First-principles data

K7NaSe4 (P-43m) by HSE06 hybrid DFT (remark: doubtful: it includes the strain energy of another functional's geometry) → energy of mixing from Na2Se and K2Se in the Fm-3m structure 18.57 meV/atom